DFT results

LDA+SOC predicts that MnAu6Li in C2/m has a density of states within about 0.2 eV of the Fermi level of 0.361 states/eV per atom, a largest spin moment on one atom of 3.792 μB and a largest orbital moment on one atom, in size of 0.017 μB.

DFT (r2SCAN) gives WRu₂Co in Pmm2, no. 25 a density of states within about 0.2 eV of the Fermi level of 0.758 states/eV per atom.

rSCAN predicts that Ti₅Mg₂ in C2/m, no. 12 (ε_[010] = +2.25%, uniaxial) has a density of states within about 0.2 eV of the Fermi level of 1.256 states/eV per atom.

DFT (r2SCAN) predicts that HfRh₅ in Cmmm, no. 65 (lattice fixed to that of TiRh₅) has a density of states within about 0.2 eV of the Fermi level of 0.997 states/eV per atom.

DFT (PBEsol) predicts that PdNi₃Si₂ in P6̄m2, no. 187 has a density of states within about 0.2 eV of the Fermi level of 0.570 states/eV per atom.

hybrid DFT (HSE06) predicts that MgPtGa in I4mm, no. 107 has a density of states within about 0.2 eV of the Fermi level of 0.217 states/eV per atom and a mean Fermi velocity of 10.35 10⁵ m/s.

DFT-LDA predicts that B₄P₃Bi in Amm2, no. 38 has a density of states within about 0.2 eV of the Fermi level of 0.024 states/eV per atom.

DFT (PBEsol) predicts that WMoO₆ in P4/mmm, no. 123 (2.5 GPa) has a density of states within about 0.2 eV of the Fermi level of 0.180 states/eV per atom.